Computed values

At the DFT-r2SCAN level, an O atom (bonded to 1 In, 1 Ga and 2 Zn at 1.84 to 2.28 Å) in low-density amorphous InGaZnO4 (5.53 g/cm³) (quenched sample no. 8, free of defects) (remark: such values missed their lab check; a learned potential made the glass) shows a C_Q(¹⁷O) of -2.73 MHz and a η (EFG) of 0.67.